DFT results

Q: What does LAK on r2SCAN geometries give for a Ga atom (bonded to 4 O at 1.82 to 1.86 Å) (the 2nd highest in coupling of 3 such) in a-Ga-Zn-O (cation ratio Ga:Zn = 5:1) (undefected host, quenched structure no. 1) (remark: such values missed their lab check; a learned potential made the glass)?
A: The nuclear quadrupole coupling constant C_Q of ⁷¹Ga is 7.6 MHz.